Simulation summary

Calculations on 6L MoS2 with layer sequence AbA–BcB–CaC–BcB–AbA–BcB (bottom to top) (site letters run upward through the stack, cations lowercase and anions uppercase) with r²SCAN+rVV10 (remark: not checked against measurements) yield a share of the valence band maximum on layer 6 from the bottom of 1 %, a conduction band minimum relative to the vacuum above (at K) of -4.442 eV, a share of the conduction band minimum on layer 1 from the bottom of 0.00 %, a share of the conduction band minimum on layer 2 from the bottom of 0.00 %, a share of the conduction band minimum on layer 3 from the bottom of 0.00 % and a share of the conduction band minimum on layer 4 from the bottom of 0.00 %.